Computed values

BiGaO₆Se in No. 149 by SCAN+rVV10 → me* 0.75 m_0
YGeTaO6 in P312, -1% biaxial strain in the (0001) plane by mBJ (remark: doubtful) → me* 1.01 m_0